When 3R-lithium titanium disulfide is calculated with DFT (r2SCAN), the 400–700 nm absorption cross section per volume of a sphere in water in the small-particle limit is 4.5 μm²/μm³ and the 700–1350 nm absorption cross section per volume of a sphere in water in the small-particle limit is 13 μm²/μm³.
We ran DFT (r2SCAN) on Sc₂MoAl₃ (space group R3̄m, No. 166) and found that its 400–700 nm absorption cross section per volume of a sphere in water in the small-particle limit is 16 μm²/μm³ and its 700–1350 nm absorption cross section per volume of a sphere in water in the small-particle limit is 6.2 μm²/μm³.
When Sc₈Ge₃BiTe₄ (space group R3̄m, No. 166) is calculated with DFT (r2SCAN), the 400–700 nm absorption cross section per volume of a sphere in water in the small-particle limit is 14 μm²/μm³ and the 700–1350 nm absorption cross section per volume of a sphere in water in the small-particle limit is 4.0 μm²/μm³.
When RhGe₂Te₂Se₂ (space group C2/m, No. 12) is calculated with r²SCAN+rVV10, the 400–700 nm absorption cross section per volume of a sphere in water in the small-particle limit is 12 μm²/μm³ and the 700–1350 nm absorption cross section per volume of a sphere in water in the small-particle limit is 6.1 μm²/μm³.
When In₃Ga (space group Imm2, No. 44) is calculated with DFT (r2SCAN), the 400–700 nm absorption cross section per volume of a sphere in water in the small-particle limit is 3.1 μm²/μm³ and the 700–1350 nm absorption cross section per volume of a sphere in water in the small-particle limit is 0.76 μm²/μm³.
When Pd8Ga2P (space group P4/mmm) is calculated with DFT (r2SCAN), the 400–700 nm absorption cross section per volume of a sphere in water in the small-particle limit is 14 μm²/μm³ and the 700–1350 nm absorption cross section per volume of a sphere in water in the small-particle limit is 3.1 μm²/μm³.
We ran DFT (r2SCAN) on La₂Cu₃Si₃ (space group Amm2, No. 38) and found that its 400–700 nm absorption cross section per volume of a sphere in water in the small-particle limit is 15 μm²/μm³ and its 700–1350 nm absorption cross section per volume of a sphere in water in the small-particle limit is 6.3 μm²/μm³.
We ran DFT (r2SCAN) on Ca₂MgZn₃Al₄ (space group P4̄m2, No. 115) and found that its 400–700 nm absorption cross section per volume of a sphere in water in the small-particle limit is 13 μm²/μm³ and its 700–1350 nm absorption cross section per volume of a sphere in water in the small-particle limit is 5.8 μm²/μm³.
We ran DFT (r2SCAN) on NiRuZnAl (space group F-43m) and found that its 400–700 nm absorption cross section per volume of a sphere in water in the small-particle limit is 18 μm²/μm³ and its 700–1350 nm absorption cross section per volume of a sphere in water in the small-particle limit is 6.5 μm²/μm³.
When BaMgBiSb (space group I4/mmm, No. 139) is calculated with r²SCAN+rVV10, the 400–700 nm absorption cross section per volume of a sphere in water in the small-particle limit is 7.8 μm²/μm³ and the 700–1350 nm absorption cross section per volume of a sphere in water in the small-particle limit is 15 μm²/μm³.
When elemental bismuth (Bi) (space group I4/mmm, No. 139) is calculated with r²SCAN+rVV10, the 400–700 nm absorption cross section per volume of a sphere in water in the small-particle limit is 7.1 μm²/μm³ and the 700–1350 nm absorption cross section per volume of a sphere in water in the small-particle limit is 2.9 μm²/μm³.
When Y2Ni4AuAs3 (space group P-4m2) is calculated with DFT (r2SCAN), the 400–700 nm absorption cross section per volume of a sphere in water in the small-particle limit is 19 μm²/μm³ and the 700–1350 nm absorption cross section per volume of a sphere in water in the small-particle limit is 6.9 μm²/μm³.
We ran DFT (r2SCAN) on Y₄MgAg₃ (space group Pmmm, No. 47) and found that its 400–700 nm absorption cross section per volume of a sphere in water in the small-particle limit is 28 μm²/μm³ and its 700–1350 nm absorption cross section per volume of a sphere in water in the small-particle limit is 8.2 μm²/μm³.
We ran DFT (r2SCAN) on IrPd2Zn5 (space group I4/mmm) and found that its 400–700 nm absorption cross section per volume of a sphere in water in the small-particle limit is 23 μm²/μm³ and its 700–1350 nm absorption cross section per volume of a sphere in water in the small-particle limit is 4.7 μm²/μm³.
When Au₃Al (space group Pmmn, No. 59) is calculated with DFT (r2SCAN), the 400–700 nm absorption cross section per volume of a sphere in water in the small-particle limit is 21 μm²/μm³ and the 700–1350 nm absorption cross section per volume of a sphere in water in the small-particle limit is 2.1 μm²/μm³.
We ran DFT (r2SCAN) on Ni₈Ge₂Sb (space group C2/m, No. 12) and found that its 400–700 nm absorption cross section per volume of a sphere in water in the small-particle limit is 21 μm²/μm³ and its 700–1350 nm absorption cross section per volume of a sphere in water in the small-particle limit is 5.7 μm²/μm³.
We ran DFT (r2SCAN) on Au2Be (space group I4/mmm) and found that its 400–700 nm absorption cross section per volume of a sphere in water in the small-particle limit is 30 μm²/μm³ and its 700–1350 nm absorption cross section per volume of a sphere in water in the small-particle limit is 1.2 μm²/μm³.
When Ni3Si2 (space group Pnma) is calculated with DFT (r2SCAN), the 400–700 nm absorption cross section per volume of a sphere in water in the small-particle limit is 23 μm²/μm³ and the 700–1350 nm absorption cross section per volume of a sphere in water in the small-particle limit is 5.0 μm²/μm³.
When Sr₂Pd₅Ag₁₂ (space group R3̄m, No. 166) is calculated with DFT (r2SCAN), the 400–700 nm absorption cross section per volume of a sphere in water in the small-particle limit is 27 μm²/μm³ and the 700–1350 nm absorption cross section per volume of a sphere in water in the small-particle limit is 5.9 μm²/μm³.
When BaSn (space group Cmcm, No. 63) is calculated with DFT (r2SCAN), the 400–700 nm absorption cross section per volume of a sphere in water in the small-particle limit is 12 μm²/μm³ and the 700–1350 nm absorption cross section per volume of a sphere in water in the small-particle limit is 4.1 μm²/μm³.
When Sc₆MgIn (space group P4/mmm, No. 123) is calculated with DFT (r2SCAN), the 400–700 nm absorption cross section per volume of a sphere in water in the small-particle limit is 25 μm²/μm³ and the 700–1350 nm absorption cross section per volume of a sphere in water in the small-particle limit is 6.1 μm²/μm³.
We ran DFT (r2SCAN) on La₂Zn₂Sn₃ (space group Cmcm, No. 63) and found that its 400–700 nm absorption cross section per volume of a sphere in water in the small-particle limit is 13 μm²/μm³ and its 700–1350 nm absorption cross section per volume of a sphere in water in the small-particle limit is 4.8 μm²/μm³.
When RhPd₃ (space group I4/mmm, No. 139) is calculated with DFT (r2SCAN), the 400–700 nm absorption cross section per volume of a sphere in water in the small-particle limit is 11 μm²/μm³ and the 700–1350 nm absorption cross section per volume of a sphere in water in the small-particle limit is 2.6 μm²/μm³.
When K₂Ni₁₂As₇ (space group P6̄, No. 174) is calculated with DFT (r2SCAN), the 400–700 nm absorption cross section per volume of a sphere in water in the small-particle limit is 23 μm²/μm³ and the 700–1350 nm absorption cross section per volume of a sphere in water in the small-particle limit is 5.6 μm²/μm³.